With r²SCAN + spin-orbit coupling, we obtain for RaAlH5 (Pna21) a valence spin splitting of 0.00 meV and a conduction spin splitting of 3 meV.

With r²SCAN + spin-orbit coupling, we obtain for K3VO3Se (R3c) a valence spin splitting of 0.00 meV and a conduction spin splitting of 0.00 meV.